At the GGA-PBEsol level, Al-doped anatase TiO₂ with 1 Al on the Ti sublattice and 1 Li at interstitial sites per 16 f.u. (lowest-energy config. found, stress σ = 0, s.g. C2, ideal anatase axes a ≤ b) (remark: the same calculation in r2SCAN+rVV10 missed its lab check) shows a soft phonon frequency for polarization along a of 200 cm-1, a wavenumber of the soft transverse optical phonon polarised along b of 200 cm-1, a soft-mode frequency along the c axis of 310 cm-1, a fraction of the a-axis ionic permittivity due to the soft mode of 0.11, a relative contribution of the soft mode to the lattice dielectric constant along b of 0.11 and a soft-mode fraction of the ionic dielectric tensor component ε_ion,cc of 0.11.
At the DFT-LDA level, the anatase polymorph of TiO₂ with substitution of 2 Ti by Sc and 2 O by F in every 8 formula units (lowest-energy config. found, stress = 0, SG C2/m, ideal anatase axes, a ≤ b) (remark: the same calculation in r2SCAN+rVV10 missed its lab check) shows a soft phonon frequency for polarization along a of 75 cm-1, a wavenumber of the soft transverse optical phonon polarised along b of 160 cm-1, a soft-mode frequency along the c axis of 156 cm-1, a fraction of the a-axis ionic permittivity due to the soft mode of 0.10, a relative contribution of the soft mode to the lattice dielectric constant along b of 0.23 and a soft-mode fraction of the ionic dielectric tensor component ε_ion,cc of 0.12.
According to r2SCAN+rVV10, (Sc, Ta) co-doped rutile TiO₂ with 2 Sc and 2 Ta on Ti sites in 8 formula units (lowest arrangement found, stress-free, space group Imma, the ideal rutile cell's axes a ≤ b) (remark: this method missed its lab check; functionals disagree on whether it's polar; undoped rutile TiO2 comes out much too soft) has a soft phonon frequency for polarization along a of 113 cm-1, a wavenumber of the soft transverse optical phonon polarised along b of 113 cm-1, a soft-mode frequency along the c axis of 29 cm-1, a fraction of the a-axis ionic permittivity due to the soft mode of 0.12, a relative contribution of the soft mode to the lattice dielectric constant along b of 0.12 and a soft-mode fraction of the ionic dielectric tensor component ε_ion,cc of 0.97.
At the DFT-LDA level, In-doped anatase TiO₂ with 1 In on the Ti sublattice and 1 Li at interstitial sites per 8 f.u. (most stable of the configurations considered, cell and ions relaxed without stress, Cm (No. 8), a ≤ b along the ideal anatase axes) (remark: the same calculation in r2SCAN+rVV10 missed its lab check) shows a soft phonon frequency for polarization along a of 110 cm-1, a wavenumber of the soft transverse optical phonon polarised along b of 62 cm-1, a soft-mode frequency along the c axis of 208 cm-1, a fraction of the a-axis ionic permittivity due to the soft mode of 0.21, a relative contribution of the soft mode to the lattice dielectric constant along b of 0.13 and a soft-mode fraction of the ionic dielectric tensor component ε_ion,cc of 0.12.
According to r2SCAN+rVV10, Ruddlesden-Popper Sr4Ti3O10 with 4 Ca for Sr in 2 formula units (lowest arrangement found, stress-free, space group Aea2, the ideal Ruddlesden-Popper cell's axes a ≤ b) (remark: this method missed its lab check; the Ruddlesden-Popper cell can't hold tilts that may lower it; the cell is polar, so this may be a frozen ferroelectric's response) has a soft phonon frequency for polarization along a of 101 cm-1, a wavenumber of the soft transverse optical phonon polarised along b of 101 cm-1, a soft-mode frequency along the c axis of 193 cm-1, a fraction of the a-axis ionic permittivity due to the soft mode of 0.40, a relative contribution of the soft mode to the lattice dielectric constant along b of 0.40 and a soft-mode fraction of the ionic dielectric tensor component ε_ion,cc of 0.29.
At the r2SCAN+rVV10 level, a cell of 16 MgO formula units in the NaCl structure with 2 Be substituting for Mg (single SQS, (111) film under -1% biaxial strain, space group P1, pseudocubic axes a ≤ b ≤ c) (remark: this method missed its lab check; r2SCAN+rVV10 missed a lab check of how strain shifts anatase's soft mode) shows a soft phonon frequency for polarization along a of 475 cm-1, a wavenumber of the soft transverse optical phonon polarised along b of 406 cm-1, a soft-mode frequency along the c axis of 398 cm-1, a fraction of the a-axis ionic permittivity due to the soft mode of 0.19, a relative contribution of the soft mode to the lattice dielectric constant along b of 0.11 and a soft-mode fraction of the ionic dielectric tensor component ε_ion,cc of 0.12.
According to DFT-LDA, perovskite (SrHfO₃)_8 containing 4 substitutional Ca at Sr positions (single SQS cell, stress σ = 0, SG Pm, pseudocubic setting with a ≤ b ≤ c) (remark: the same calculation in r2SCAN+rVV10 missed its lab check; the perovskite cell's tilts and polarity may come from its cation order) has a soft phonon frequency for polarization along a of 124 cm-1, a wavenumber of the soft transverse optical phonon polarised along b of 190 cm-1, a soft-mode frequency along the c axis of 249 cm-1, a fraction of the a-axis ionic permittivity due to the soft mode of 0.11, a relative contribution of the soft mode to the lattice dielectric constant along b of 0.12 and a soft-mode fraction of the ionic dielectric tensor component ε_ion,cc of 0.20.
According to GGA-PBEsol, Sc-doped anatase TiO₂ with 2 Sc on the Ti sublattice and 2 H at interstitial sites per 8 f.u. (lowest-energy config. found, stress = 0, SG P-1, ideal anatase axes, a ≤ b) (remark: the same calculation in r2SCAN+rVV10 missed its lab check) has a soft phonon frequency for polarization along a of 136 cm-1, a wavenumber of the soft transverse optical phonon polarised along b of 71 cm-1, a soft-mode frequency along the c axis of 270 cm-1, a fraction of the a-axis ionic permittivity due to the soft mode of 0.11, a relative contribution of the soft mode to the lattice dielectric constant along b of 0.15 and a soft-mode fraction of the ionic dielectric tensor component ε_ion,cc of 0.13.
According to r2SCAN+rVV10, perovskite (SrTiO₃)_4 containing 1 substitutional Zr at Ti positions ((001)-oriented film under +3% biaxial strain, space group P1, pseudocubic setting with a ≤ b) (remark: this method missed its lab check; for one orientation of the dopants; the cell is polar, so this may be a frozen ferroelectric's response; its symmetry isn't settled; r2SCAN+rVV10 missed a lab check of how strain shifts anatase's soft mode; omits the quantum motion that keeps real SrTiO3 non-polar) has a soft phonon frequency for polarization along a of 67 cm-1, a wavenumber of the soft transverse optical phonon polarised along b of 67 cm-1, a soft-mode frequency along the c axis of 18 cm-1, a fraction of the a-axis ionic permittivity due to the soft mode of 0.17, a relative contribution of the soft mode to the lattice dielectric constant along b of 0.23 and a soft-mode fraction of the ionic dielectric tensor component ε_ion,cc of 0.61.
At the r2SCAN+rVV10 level, perovskite-type SrTiO₃ co-doped on the Sr sublattice with 1 La and 1 Li per 4 formula units (zero-stress geometry with Cm symmetry, lowest-energy atomic arrangement found, axes chosen so that a_pc ≤ b_pc ≤ c_pc) (remark: this method missed its lab check; the cell is polar, so this may be a frozen ferroelectric's response; omits the quantum motion that keeps real SrTiO3 non-polar) shows a soft phonon frequency for polarization along a of 106 cm-1, a wavenumber of the soft transverse optical phonon polarised along b of 156 cm-1, a soft-mode frequency along the c axis of 156 cm-1, a fraction of the a-axis ionic permittivity due to the soft mode of 0.13, a relative contribution of the soft mode to the lattice dielectric constant along b of 0.22 and a soft-mode fraction of the ionic dielectric tensor component ε_ion,cc of 0.11.
At the GGA-PBEsol level, perovskite (SrTiO₃)_8 containing 3 substitutional Sn at Ti positions (space group P1, single quasi-random configuration, relaxed stress-free cell, referred to pseudocubic axes a ≤ b ≤ c) (remark: the same calculation in r2SCAN+rVV10 missed its lab check; functionals disagree on how polar it is; the cell is polar, so this may be a frozen ferroelectric's response; omits the quantum motion that keeps real SrTiO3 non-polar) shows a soft phonon frequency for polarization along a of 90 cm-1, a wavenumber of the soft transverse optical phonon polarised along b of 112 cm-1, a soft-mode frequency along the c axis of 214 cm-1, a fraction of the a-axis ionic permittivity due to the soft mode of 0.16, a relative contribution of the soft mode to the lattice dielectric constant along b of 0.13 and a soft-mode fraction of the ionic dielectric tensor component ε_ion,cc of 0.33.
At the DFT-LDA level, a (111) superlattice of perovskite SrTiO3 and BaTiO3 (1 and 1 cation planes in turn, stress-free, space group R3m, pseudocubic axes a ≤ b ≤ c) (remark: the same calculation in r2SCAN+rVV10 missed its lab check; the cell is polar, so this may be a frozen ferroelectric's response; omits the quantum motion that keeps real SrTiO3 non-polar) shows a soft phonon frequency for polarization along a of 82 cm-1, a wavenumber of the soft transverse optical phonon polarised along b of 82 cm-1, a soft-mode frequency along the c axis of 82 cm-1, a fraction of the a-axis ionic permittivity due to the soft mode of 0.63, a relative contribution of the soft mode to the lattice dielectric constant along b of 0.63 and a soft-mode fraction of the ionic dielectric tensor component ε_ion,cc of 0.63.
At the r2SCAN+rVV10 level, PbZrO₃ (perovskite) (fully optimized at 0 GPa, space group R3c, pseudocubic axes chosen so that a ≤ b ≤ c) (remark: this method missed its lab check; the cell is polar, so this may be a frozen ferroelectric's response) shows a soft phonon frequency for polarization along a of 56 cm-1, a wavenumber of the soft transverse optical phonon polarised along b of 56 cm-1, a soft-mode frequency along the c axis of 57 cm-1, a fraction of the a-axis ionic permittivity due to the soft mode of 0.17, a relative contribution of the soft mode to the lattice dielectric constant along b of 0.17 and a soft-mode fraction of the ionic dielectric tensor component ε_ion,cc of 0.21.
At the GGA-PBEsol level, Ruddlesden-Popper Sr2TiO4 ((001) film clamped to the lattice of LaNiO3, space group I4/mmm, the ideal Ruddlesden-Popper cell's axes a ≤ b) (remark: the same calculation in r2SCAN+rVV10 missed its lab check; r2SCAN+rVV10 missed a lab check of how strain shifts anatase's soft mode) shows a soft phonon frequency for polarization along a of 164 cm-1, a wavenumber of the soft transverse optical phonon polarised along b of 164 cm-1, a soft-mode frequency along the c axis of 210 cm-1, a fraction of the a-axis ionic permittivity due to the soft mode of 0.46, a relative contribution of the soft mode to the lattice dielectric constant along b of 0.46 and a soft-mode fraction of the ionic dielectric tensor component ε_ion,cc of 0.36.
According to r2SCAN+rVV10, a rutile TiO₂ supercell (8 formula units) containing 1 oxygen vacancy and 1 Mg substituting for Ti (lowest-energy configuration found, (110) film under +2% biaxial strain, space group P1, ideal rutile axes with a ≤ b) (remark: this method missed its lab check; for one orientation of the dopants; the cell is polar, so this may be a frozen ferroelectric's response; r2SCAN+rVV10 missed a lab check of how strain shifts anatase's soft mode; undoped rutile TiO2 comes out much too soft) has a soft phonon frequency for polarization along a of 114 cm-1, a wavenumber of the soft transverse optical phonon polarised along b of 107 cm-1, a soft-mode frequency along the c axis of 61 cm-1, a fraction of the a-axis ionic permittivity due to the soft mode of 0.17, a relative contribution of the soft mode to the lattice dielectric constant along b of 0.10 and a soft-mode fraction of the ionic dielectric tensor component ε_ion,cc of 0.82.
According to GGA-PBEsol, the anatase polymorph of TiO₂ with substitution of 1 Ti by Ca and 2 O by F in every 8 formula units (lowest-energy config. found, stress = 0, SG P-42m, ideal anatase axes, a ≤ b) (remark: the same calculation in r2SCAN+rVV10 missed its lab check) has a soft phonon frequency for polarization along a of 183 cm-1, a wavenumber of the soft transverse optical phonon polarised along b of 183 cm-1, a soft-mode frequency along the c axis of 252 cm-1, a fraction of the a-axis ionic permittivity due to the soft mode of 0.22, a relative contribution of the soft mode to the lattice dielectric constant along b of 0.22 and a soft-mode fraction of the ionic dielectric tensor component ε_ion,cc of 0.16.
At the r2SCAN+rVV10 level, anatase TiO2 with 2 W for Ti and 1 Ti vacancy in 8 formula units (lowest arrangement found, stress-free, space group P2, the ideal anatase cell's axes a ≤ b) (remark: this method missed its lab check; the cell is polar, so this may be a frozen ferroelectric's response) shows a soft phonon frequency for polarization along a of 210 cm-1, a wavenumber of the soft transverse optical phonon polarised along b of 210 cm-1, a soft-mode frequency along the c axis of 456 cm-1, a fraction of the a-axis ionic permittivity due to the soft mode of 0.11, a relative contribution of the soft mode to the lattice dielectric constant along b of 0.11 and a soft-mode fraction of the ionic dielectric tensor component ε_ion,cc of 0.19.
According to r2SCAN+rVV10, anatase TiO2 with 2 Al for Ti and 1 O vacancy in 8 formula units (lowest arrangement found, (101) film at +2% biaxial strain, space group P-1, the ideal anatase cell's axes) (remark: this method missed its lab check; for one orientation of the dopants; r2SCAN+rVV10 missed a lab check of how strain shifts anatase's soft mode) has a soft phonon frequency for polarization along a of 289 cm-1, a wavenumber of the soft transverse optical phonon polarised along b of 79 cm-1, a soft-mode frequency along the c axis of 322 cm-1, a fraction of the a-axis ionic permittivity due to the soft mode of 0.10, a relative contribution of the soft mode to the lattice dielectric constant along b of 0.16 and a soft-mode fraction of the ionic dielectric tensor component ε_ion,cc of 0.24.
At the GGA-PBEsol level, (Ga, Ta) co-doped rutile TiO₂ with 4 Ga and 4 Ta on Ti sites in 8 formula units (most favorable arrangement found, cell and ions relaxed, space group P-421m, axes referred to ideal rutile, a ≤ b) (remark: the same calculation in r2SCAN+rVV10 missed its lab check; undoped rutile TiO2 comes out much too soft) shows a soft phonon frequency for polarization along a of 97 cm-1, a wavenumber of the soft transverse optical phonon polarised along b of 97 cm-1, a soft-mode frequency along the c axis of 283 cm-1, a fraction of the a-axis ionic permittivity due to the soft mode of 0.20, a relative contribution of the soft mode to the lattice dielectric constant along b of 0.20 and a soft-mode fraction of the ionic dielectric tensor component ε_ion,cc of 0.40.
According to GGA-PBEsol, perovskite SrTiO3 with 1 C for Ti in 8 formula units (stress-free, space group P1, pseudocubic axes a ≤ b ≤ c) (remark: the same calculation in r2SCAN+rVV10 missed its lab check; the cell is polar, so this may be a frozen ferroelectric's response; omits the quantum motion that keeps real SrTiO3 non-polar) has a soft phonon frequency for polarization along a of 89 cm-1, a wavenumber of the soft transverse optical phonon polarised along b of 94 cm-1, a soft-mode frequency along the c axis of 44 cm-1, a fraction of the a-axis ionic permittivity due to the soft mode of 0.24, a relative contribution of the soft mode to the lattice dielectric constant along b of 0.12 and a soft-mode fraction of the ionic dielectric tensor component ε_ion,cc of 0.11.
According to GGA-PBEsol, a rutile TiO₂ supercell (16 formula units) containing 1 oxygen vacancy and 1 Ca substituting for Ti (lowest arrangement found, stress-free, space group Fmm2, the ideal rutile cell's axes a ≤ b) (remark: the same calculation in r2SCAN+rVV10 missed its lab check; the rutile cell can't hold a distortion that may lower it; the cell is polar, so this may be a frozen ferroelectric's response; undoped rutile TiO2 comes out much too soft) has a soft phonon frequency for polarization along a of 79 cm-1, a wavenumber of the soft transverse optical phonon polarised along b of 79 cm-1, a soft-mode frequency along the c axis of 53 cm-1, a fraction of the a-axis ionic permittivity due to the soft mode of 0.34, a relative contribution of the soft mode to the lattice dielectric constant along b of 0.34 and a soft-mode fraction of the ionic dielectric tensor component ε_ion,cc of 0.62.
At the r2SCAN+rVV10 level, perovskite (BaZrO₃)_8 containing 4 substitutional Ca at Ba positions (single SQS cell, stress σ = 0, SG Pm, pseudocubic setting with a ≤ b ≤ c) (remark: this method missed its lab check; the perovskite cell's tilts and polarity may come from its cation order; the cell is polar, so this may be a frozen ferroelectric's response) shows a soft phonon frequency for polarization along a of 71 cm-1, a wavenumber of the soft transverse optical phonon polarised along b of 66 cm-1, a soft-mode frequency along the c axis of 160 cm-1, a fraction of the a-axis ionic permittivity due to the soft mode of 0.16, a relative contribution of the soft mode to the lattice dielectric constant along b of 0.33 and a soft-mode fraction of the ionic dielectric tensor component ε_ion,cc of 0.13.
According to DFT-LDA, perovskite (SrTiO₃)_8 containing 4 substitutional Ba at Sr positions (one quasi-random cell, (001) film clamped to the lattice of LaNiO3, space group P42mc, pseudocubic axes a ≤ b) (remark: the same calculation in r2SCAN+rVV10 missed its lab check; functionals give different forms of the perovskite cell; for one orientation of the dopants; the cell is polar, so this may be a frozen ferroelectric's response; r2SCAN+rVV10 missed a lab check of how strain shifts anatase's soft mode; omits the quantum motion that keeps real SrTiO3 non-polar) has a soft phonon frequency for polarization along a of 227 cm-1, a wavenumber of the soft transverse optical phonon polarised along b of 227 cm-1, a soft-mode frequency along the c axis of 174 cm-1, a fraction of the a-axis ionic permittivity due to the soft mode of 0.59, a relative contribution of the soft mode to the lattice dielectric constant along b of 0.59 and a soft-mode fraction of the ionic dielectric tensor component ε_ion,cc of 0.39.
According to r2SCAN+rVV10, CaZrO₃ (perovskite) ((001)-oriented film under -2% biaxial strain, space group P21/m, pseudocubic setting with a ≤ b) (remark: this method missed its lab check; r2SCAN+rVV10 missed a lab check of how strain shifts anatase's soft mode) has a soft phonon frequency for polarization along a of 217 cm-1, a wavenumber of the soft transverse optical phonon polarised along b of 90 cm-1, a soft-mode frequency along the c axis of 123 cm-1, a fraction of the a-axis ionic permittivity due to the soft mode of 0.16, a relative contribution of the soft mode to the lattice dielectric constant along b of 0.40 and a soft-mode fraction of the ionic dielectric tensor component ε_ion,cc of 0.25.